Simulation summary

## ScAl7N8 (Cm), Sr on Sc's site, an ordered alloy
r2SCAN results
remark: this charge state isn't settled
Bader charge of the Sr atom in charge state +2: 1.46 e
Bader charge of the Sr atom in charge state +1: 1.43 e

## SrF2(111), top Sr atom (originally bonded to 7 F) carrying 1 en (en = ethylenediamine), 1.29 nm² cell
r²SCAN+rVV10 results
Bader charge q of the strontium atom: 1.72 e
total ligand charge by Bader partitioning: 0.02 e
outward displacement Δz of the strontium atom: 0.09 Å
minimum Sr-surface bond length: 2.50 Å
number of bonds anchoring the strontium atom to the surface that remain: 7